compound & space group & theory & result \\
\hline
tetragonal Ba2 Pt4 Sn3 Sr1 & P-4m2 & r2SCAN & nearest neighbours (Pt–Sn) 2.67 Å; nearest neighbours (Sr–Pt) 2.91 Å; nearest neighbours (Ba–Pt) 3.53 Å \\
tetragonal Au1 Pt2 Y1 & I4/mmm & r2SCAN & nearest neighbours (Pt–Au) 2.94 Å; nearest neighbours (Y–Pt) 2.94 Å \\
orthorhombic Cl7 Ga2 In1 & Pna21 & r2SCAN+rVV10 & nearest neighbours (Ga–Cl) 2.15 Å; nearest neighbours (In–Cl) 3.10 Å \\
CrVO3 & P-1 & r2SCAN+U & nearest neighbours (V–O) 1.96 Å; nearest neighbours (Cr–O) 1.97 Å \\